First-principles data

W native oxide (a-WO$_{3}$ model, OH coverage 4.1 nm⁻²) versus a-SiO$_{2}$ (OH coverage 4.1 nm⁻²), initial uptake of MoCl5 with no inhibitor, 10 Pa precursor partial pressure by transition-state theory on r2SCAN+rVV10 (no better than guessing on published processes) (remark: this method missed its lab check on sticking probabilities; first steps on ideal surfaces, not a film's selectivity; one patch of a glass that a learned potential made; the limits are for a further step that takes 1 s or no time; the slab has a lower form; this approach missed its lab check on selectivity; uptake on SiO2 may be too low; uptake on oxidised W may be too low) => lower limit of log10 of the uptake rate on oxidized W over that on SiO$_{2}$ at 250 °C -2.5, lower limit of log10 of the uptake rate on oxidized W over that on SiO$_{2}$ at 400 °C -1.7, lower limit of log10 of the uptake rate on oxidized W over that on SiO$_{2}$ at 550 °C -1.3, upper limit of the base-10 logarithm of the uptake rate on oxidised tungsten relative to SiO$_{2}$ at 250 °C 1.0, upper limit of the base-10 logarithm of the uptake rate on oxidised tungsten relative to SiO$_{2}$ at 400 °C 1.6, upper limit of the base-10 logarithm of the uptake rate on oxidised tungsten relative to SiO$_{2}$ at 550 °C 1.6